Computed values

crystal	space group	theory	remark	m_L (most magnetic element) [μB]
RhNi3	Pm-3m, cubic	r2SCAN+rVV10	doubtful	0.059
ScMn2Al4	I4/mmm	r²SCAN	doubtful	0.016